First-principles data

GGA-PBEsol run on YAsO2F2 in P-4m2 finished: k at 193 nm = 1.181
GAM run on Al₂CuNaO₄ in R3̄m, rhombohedral, 1:1 superlattice finished: k at 193 nm = 0.443, long-wavelength refractive index n∞ averaged over polarisation directions = 1.939
HSE06 hybrid DFT run on HgCaF₄ in P4/mmm, tetragonal (remark: doubtful: two programs disagree under PBEsol) finished: k at 193 nm = 0.266
GGA-PBEsol run on YSbO₂F₂ in P4̄m2, tetragonal (remark: doubtful: two programs disagree under PBEsol) finished: k at 193 nm = 1.325
AK13 run on Cu₂RbSc₃O₆ in C2/m, monoclinic finished: k at 193 nm = 1.290, long-wavelength refractive index n∞ averaged over polarisation directions = 2.077
GGA-PBEsol run on HgCs₂Te₂ in I4/mmm, tetragonal finished: k at 193 nm = 1.427, long-wavelength refractive index n∞ averaged over polarisation directions = 1.950
GGA-PBEsol run on Rb2LiIrO6 in Fm-3m finished: k at 193 nm = 1.182
HSE06 hybrid DFT run on HgBaF₄ in P4/mmm, tetragonal (remark: doubtful: two programs disagree under PBEsol) finished: k at 193 nm = 0.357